According to r2SCAN, Li4Sr2MgSi2N6 in C2/m has an average volume per atom of 12 A^3/atom. At the HSEsol level, Na2CdSnS4 in I-4 shows an average volume per atom of 26 A^3/atom. According to r2SCAN, K2Sr(SO4)2 in C2 has an average volume per atom of 14 A^3/atom. At the r2SCAN level, Fe3InSn2 in P6/mmm shows an average volume per atom of 18 A^3/atom.